DFT results

Q: What does RPBE on rescaled r²SCAN geometries give for an unsupported 0.87-nm-thick nanosheet with (111) faces, made of titanium disilicide [Fddd, orthorhombic] (shortest axis a, longest axis c, slab of 14 atomic planes terminated by Si on both sides, cut 0.28 Å above the next Si plane, top face carrying an ordered O layer at 4.4 atoms nm⁻²) (remark: not checked against measurements; partly reconstructed from the ideal cut; for the clean film: partly reconstructed from the ideal cut)?
A: The adsorption energy per O atom relative to ½ O2 (negative = bound, no ZPE) is -3.43 eV.

Q: What does PBEsol on rescaled r²SCAN geometries give for an unsupported 1.1-nm-thick nanosheet with (100) faces, made of copper dialuminide [I4/mcm, tetragonal] (11-layer slab, Al-terminated on both sides, outermost Al–Al interlayer spacing 1.09 Å before relaxation, ordered O adlayer on the top surface at 3.5 atoms/nm²) (remark: not checked against measurements; partly reconstructed from the ideal cut)?
A: The adsorption energy per O atom relative to ½ O2 (negative = bound, no ZPE) is -4.11 eV.